Simulation summary

We ran derived from HSE06, and from the study of doping limits (r2SCAN+rVV10, against HSE06's band edges) on Al3SbTe3 (P-3m1, #164) and found that its separation of the n-type and p-type Fermi-level pinning energies is 0.92 eV.

We ran r2SCAN+U on Fe7ZnO12 (P-1, #2) and found that its energy above the lowest-energy combination of other phases is 40 meV atom⁻¹.

When NiPt3Si2 (P-4m2) is calculated with DFT-r2SCAN, the cell volume per atom is 13.8 Å³ per atom.

We ran r2SCAN+U with 3 eV on Ti on TiNi2Si2O8 (P21, #4) (element: O, u: Ti 3) and found that its surface oxygen vacancy formation energy is 3.15 eV.

We ran DFT-r2SCAN on LuTa2C3 (C2/m) and found that its ΔHf is -0.75 eV atom⁻¹.

We ran DFT-r2SCAN on the (101) surface of Li6Ca3MgP2N8 (Pm) (remark: may be polar) and found that its surface energy is 1.10 J/m².

We ran DFT-r2SCAN on Os7Zr4Ge6 (Im-3m, #229) and found that its ΔHf is -0.52 eV atom⁻¹.

When the (1-20) surface of K19InSn(CN2)11 (P1) is calculated with r2SCAN+rVV10, the surface energy is 0.38 J/m².

We ran DFT-r2SCAN on V6LuS8 (P-3m1, #164) (remark: the magnetic order is undecided) and found that its net spin moment is 0.33 μB per atom.

When Ca46Ba24Na3P47 (P31m, #157) is calculated with DFT-r2SCAN, the ΔHf is -1.30 eV atom⁻¹.

We ran DFT-r2SCAN on Cr5Si2B6 (Amm2) and found that its crystal density is 5.33 g/cm³, its energy above the lowest-energy combination of other phases is 58 meV atom⁻¹, its cohesive energy is 5.21 eV atom⁻¹ and its electronic density of states at the Fermi level N(EF) is 0.43 per eV per atom.

When SmCsS2 (P63/mmc, #194) is calculated with DFT-r2SCAN, the crystal density is 4.73 g/cm³ and the energy above the lowest-energy combination of other phases is -158 meV atom⁻¹.